First-principles data

HSE06 hybrid DFT gives the (100) surface of SrCo2Ga2 (space group P4/nmm) (4.2 Å film) a calculated band gap of 0.00 eV.

PET-MAD-S 1.6 (machine-learned potential) gives a Hf substitutional on Zr (Hf<sub>Zr</sub>) (site 1 of 4) in ordered Zr<sub>0.625</sub>Ti<sub>0.375</sub>N (space group Cmm2) (substituted fraction x = 1/10) a substitution energy of -0.09 eV.

DFT (PBEsol) predicts that a neutral Sc-site vacancy (V<sub>Sc</sub>) (site 3 of 3) in Sc<sub>5</sub>PS<sub>4</sub> (space group Immm) (30-site supercell) has a density of states within about 0.4 eV of the Fermi level of 0.406 states/eV per atom.

DFT (PBEsol) gives the CaBe2Ge2-type SrPd<sub>2</sub>Sb<sub>2</sub>(100) surface (13.9 Å thick) a work function of 4.08 eV.

SOGGA11 gives a neutral Tl-site vacancy (V<sub>Tl</sub>) in NiTl<sub>2</sub>PbO<sub>6</sub> (space group C2) (relative to the pure elements, supercell of 30 atoms) (remark: doubtful: it includes the strain energy of another functional's geometry) a formation energy of 2.60 eV.

PET-MAD-S 1.6 (machine-learned potential) predicts that the La<sub>3</sub>Au<sub>2</sub>Si<sub>4</sub>(010) surface (space group C2/m) (6.4 Å thick) has a surface energy of 1.18 J/m².

rev-vdW-DF2 gives a neutral Cs-site vacancy (V<sub>Cs</sub>) in Cs<sub>2</sub>TaOCl<sub>5</sub> (space group I4mm) (36-site supercell) a net spin moment of the cell of 0.989 μB and a largest spin moment on one atom of 0.155 μB.

DFT-LDA predicts that Ga<sub>2</sub>Sn<sub>2</sub>Bi (space group P4/mbm) has a formation energy of 0.06 eV per atom.